Computed values

| Compound | Functional | Remark | n-type Schottky barrier [eV] | p-type Schottky barrier [eV] |
|---|---|---|---|---|
| TaC(100) on a perovskite CaSnO3(001) substrate | r²SCAN+rVV10 with HSE06 band edges | this method failed a lab check: a barrier's change between two metals on one substrate | 0.70 | 3.51 |